Simulation summary

In2Ga2Se3Te (P3m1), -2.4% biaxial strain in the (0001) plane by PBE0@PBE -> calculated E_gap 2.11 eV